Ti2Nb2VN5 (I4mm), +1% biaxial strain in the (100) plane
functional: DFT-PBEsol
DOS near EF (about ±0.2 eV): 0.517 states/eV per atom
⟨σ∥⟩ (tension positive): 4.943 GPa

C2GePb3 (I-4m2)
functional: revPBE
DOS near EF (about ±0.2 eV): 0.249 states/eV per atom

SZr (P6_3/mmc)
functional: DFT-r2SCAN
DOS near EF (about ±0.2 eV): 0.390 states/eV per atom
⟨vF⟩: 3.868 10⁵ m/s

Si4CGe3 (Amm2)
functional: DFT-PBE
DOS near EF (about ±0.2 eV): 0.118 states/eV per atom

WC-type MoN, uniaxial strain ∥ [1-100]: -1%
functional: DFT-PBE
DOS near EF (about ±0.2 eV): 0.556 states/eV per atom
⟨vF⟩: 6.186 10⁵ m/s
elastic strain energy: 1.714 meV per atom
uniaxial normal stress (compression negative): -5.357 GPa

PbSTeZn (P4/mmm), at 1.5 GPa
functional: DFT-r2SCAN
DOS near EF (about ±0.2 eV): 0.279 states/eV per atom
⟨vF⟩: 5.906 10⁵ m/s

1T-NbSe2 (P-3m1), (0001) biaxial strain, ε = -0.5%
functional: r²SCAN+rVV10
DOS near EF (about ±0.2 eV): 0.579 states/eV per atom
⟨vF⟩: 4.701 10⁵ m/s
elastic strain energy: 0.626 meV per atom
⟨σ∥⟩ (tension positive): -0.757 GPa

A15 IrV3
functional: DFT (LDA)
DOS near EF (about ±0.2 eV): 0.670 states/eV per atom

Sn3C2Ge (I-4m2), +1% uniaxial strain along [110]
functional: DFT-r2SCAN
remark: doubtful
DOS near EF (about ±0.2 eV): 0.053 states/eV per atom

Fe4PbSi3 (R3), on the lattice of Fe4GeSi3
functional: DFT-PBE
DOS near EF (about ±0.2 eV): 0.831 states/eV per atom

Hg2Si2Sr (Imm2), (001) biaxial strain, ε = -2.4%
functional: DFT-PBEsol
DOS near EF (about ±0.2 eV): 0.287 states/eV per atom

Al4TiW (Amm2)
functional: revTPSS
DOS near EF (about ±0.2 eV): 0.600 states/eV per atom

NbSe6Sr2Ti (P4/mmm)
functional: LDA (VWN)
remark: doubtful
DOS near EF (about ±0.2 eV): 0.356 states/eV per atom

Ag2As2S3Te3 (Cm)
functional: LAK
DOS near EF (about ±0.2 eV): 0.345 states/eV per atom

rock-salt NSc
functional: DFT-PBE
DOS near EF (about ±0.2 eV): 0.021 states/eV per atom
Hill shear modulus: 157.3 GPa
VRH Young's modulus: 373.7 GPa
elastic modulus C11: 390.2 GPa
elastic modulus C12: 104.0 GPa
elastic modulus C44: 167.6 GPa

AgCaNiP2 (I-4m2), same cell size and shape as BaAgNiP2
functional: DFT-PBEsol
DOS near EF (about ±0.2 eV): 0.529 states/eV per atom